First-principles data

PBE predicts that InGa2P3 (space group P3m1) (at 8 GPa) has a hole mass (harmonic mean over directions) of 0.240 m_e.
PBEsol predicts that GaInO6Sc2 (space group R3) (-1.5% [1-100] uniaxial strain) has a hole mass (harmonic mean over directions) of 1.683 m_e, an energy relative to the unstrained cell of 1.657 meV/atom and a uniaxial stress, positive in tension of -3.131 GPa.
LDA gives MoC (molybdenum monocarbide) (space group P6_3/mmc) a density of states within about 0.2 eV of the Fermi level of 0.386 states/eV per atom and a mean Fermi velocity of 3.719 10⁵ m/s.
EAM (force field) gives fluorite-type Al2Cu ((001) in-plane biaxial strain of -2%) an energy relative to the unstrained cell of 11.77 meV/atom and a mean in-plane stress, positive in tension of -6.085 GPa.